Computed values

compound	space group	system	method	remark	result
niobium sulfide (Nb3S)	Pm-3n	-	r2SCAN	-	calculated band gap 0.0 eV
AgCu2I2Br2	Cmm2	(1,1) superlattice	PBEsol	-	V/N 28 Å³/atom
Mn-Cu-Co-Sn compound MnCuCo4Sn2	P4/mmm	(1,1) superlattice	r2SCAN	doubtful: it relaxed to a cell whose proportions differ from the given one's by over 8%	DOS within ~0.4 eV of E_F 0.670 states/eV per atom; spin polarization P close to the Fermi level -38.27 %; Hill shear modulus 75.24 GPa; isotropic Young's modulus in the Voigt–Reuss–Hill (VRH) scheme 192.9 GPa; elastic stiffness constant C11 261.0 GPa; elastic stiffness constant C12 54.47 GPa
ordered Rb0.5K0.5NbO3	Amm2	(1,1) superlattice	PBEsol	-	V/N 13 Å³/atom
La-Mn compound LaMn2	Fd-3m	-	PET-OMat-S (machine-learned potential)	not the ground state	Poisson's ratio (Voigt–Reuss–Hill average) 0.178; longitudinal sound velocity v_l (polycrystalline) 3.383 km/s; v_t (polycrystal) 2.118 km/s; elastic Debye temperature θ_D 266.9 K
RuPS	P21/c	-	mTASK	-	average electron effective mass 0.87 m_e
Nb-Ni-Ru compound Nb2NiRu	Pmma	(4,4) superlattice	PBEsol	-	DOS within ~0.4 eV of E_F 1.008 states/eV per atom
hafnium cobalt antimonide (Hf2CoSb)	P21/m	-	PBEsol	-	V/N 19 Å³/atom
Te2Se	-	ultrathin sheet, double layer, interlayer rotation 180°, Te at the Se top site	HSE12s	-	calculated band gap 0.6 eV
Pt-Cu-Al compound Pt2CuAl3	Cmmm	-	r2SCAN	-	DOS within ~0.4 eV of E_F 0.218 states/eV per atom
Ta-V-Pd compound TaVPd	P21/m	(2,2) superlattice	r2SCAN	-	V/N 15 Å³/atom
lutetium bismuth oxide (Lu2BiO2)	I4/mmm	-	mBEEF	-	DOS within ~0.4 eV of E_F 0.108 states/eV per atom
CoAgPtNiAl4	Pmmm	(1,1) superlattice	PBEsol	-	density 8.288 g/cm^3; mean nearest-neighbour (NN) spacing 2.520 Å; lattice parameter a 2.878 Å; unit-cell parameter b 5.875 Å; cell length c 6.262 Å; mean Pt–neighbor distance (14 nearest neighbors) 2.807 Å
Mo-Ir-Ga compound MoIr2Ga	P4/mmm	-	PET-OMat-S (machine-learned potential)	-	elastic stiffness constant C44 118.1 GPa; maximum phonon frequency at Γ (simulation cell) 260.5 1/cm; Poisson's ratio (Voigt–Reuss–Hill average) 0.293; longitudinal sound velocity v_l (polycrystalline) 5.151 km/s; v_t (polycrystal) 2.789 km/s; elastic Debye temperature θ_D 378.8 K
K6OSe2	P-3m1	-	MACE-MPA-0 (machine-learned potential)	-	V/N 29 Å³/atom
Fe-Pt-Ni compound FePtNi2	I-4m2	-	OFR2	-	DOS within ~0.4 eV of E_F 0.917 states/eV per atom; spin polarization P close to the Fermi level -48.59 %; max. atomic spin moment m_s 3.021 μB